1. InAl3O6 (space group R3), neutral Al vacancy (site 2 of 3), 40-atom cell, from the pure elements: PET-OMat-S (machine-learned potential) E_f 11.24 eV
2. chalcopyrite-type GeP2Zn, neutral point defect V_Zn, 32-site supercell, all Δμ = 0 relative to the elemental phases: PET-OMat-S+D3(BJ) (machine-learned potential) E_f 2.72 eV
3. Ge5Si3 (space group No. 156), neutral point defect Ge_Si (site 2 of 3), Ge-rich environment, 32 atoms per supercell: PBE (remark: doubtful: it includes the strain energy of another functional's geometry) E_f 0.21 eV
4. CaLi2 (space group No. 227), neutral point defect H_i, Li-rich environment, 24 atoms per supercell: LDA (remark: doubtful: it includes the strain energy of another functional's geometry) E_f -0.80 eV
5. N5Nb3Ta2 (space group No. 187), neutral point defect V_Nb (site 2 of 2), 40-site supercell, all Δμ = 0 relative to the elemental phases: AM05 (remark: doubtful: it includes the strain energy of another functional's geometry) E_f 4.15 eV
6. GaAs (space group Cmc21), neutral H interstitial, under +1% of biaxial strain in the (10-10) plane, 32-atom cell, As-rich: PET-OMat-S (machine-learned potential) E_f 1.23 eV
7. As2GaIn2N (space group No. 156), neutral point defect N_As (next to 4 In), 24-site supercell, all Δμ = 0 relative to the elemental phases: r2SCAN (remark: doubtful: it includes the strain energy of another functional's geometry) E_f 1.16 eV
8. Sn2S2SeTe (space group P1), neutral Se-on-Sn antisite (site 3 of 4), 24-atom cell, from the pure elements: PET-MAD-S 1.6 (machine-learned potential) (remark: doubtful: it includes the strain energy of another functional's geometry) E_f 1.86 eV
9. delta-Al3Pd2, neutral point defect V_Al (11-fold site), Pd-rich environment, 30 atoms per supercell: PBEsol E_f 1.32 eV
10. Ni2SiZn3 (space group No. 227), neutral point defect V_Ni, 24-site supercell, all Δμ = 0 relative to the elemental phases: PBE E_f 1.43 eV
11. C3TaW2 (space group No. 187), neutral point defect Ta_W, 24-site supercell, all Δμ = 0 relative to the elemental phases: PBEsol E_f 0.11 eV
12. Co2Si2Zr (space group No. 69), neutral point defect V_Zr, biaxial ε∥ = -1%, (110) plane in the ordered lattice's basis, cell size 25 atoms, μi at pure-element values: PET-OMat-S (machine-learned potential) E_f 4.02 eV
13. alpha-quartz GeO2, neutral point defect V_Ge, Ge-rich environment, 27 atoms per supercell: PBEsol E_f 11.92 eV
14. Ti3NbCN3 (space group R3m), neutral N-on-C antisite, 32-atom cell, from the pure elements: PBE E_f -1.25 eV
15. Co4NbTi (space group No. 216), neutral point defect V_Co, 24-site supercell, all Δμ = 0 relative to the elemental phases: LDA E_f 2.26 eV
16. H4Mg3O5 (space group No. 164), neutral point defect V_O (site 2 of 3), 48-site supercell, all Δμ = 0 relative to the elemental phases: PBE+D2 (remark: doubtful: it includes the strain energy of another functional's geometry) E_f 3.93 eV